{"compound": "KHgAs", "space_group": "P63/mmc", "system": "In substituting for Hg, 1 in 8", "method": "LDA", "calculated ε(lowest unoccupied) − ε(highest occupied) [eV]": 0.000}
{"compound": "ordered In0.75Ga0.25N", "space_group": "No. 156", "system": "neutral Ga vacancy defect, 32 atoms/cell", "method": "GGA-PBE", "calculated ε(lowest unoccupied) − ε(highest occupied) [eV]": 0.000}
{"compound": "bismuth vanadium nitride Bi3V3N8", "space_group": "No. 6", "system": "Sb-for-Bi substitution (site 1 of 3), 1 in every 6 substituted", "method": "RPBE", "calculated ε(lowest unoccupied) − ε(highest occupied) [eV]": 0.063}
{"compound": "PbSn2SSe2", "space_group": "No. 156", "method": "HSE03", "calculated ε(lowest unoccupied) − ε(highest occupied) [eV]": 0.099}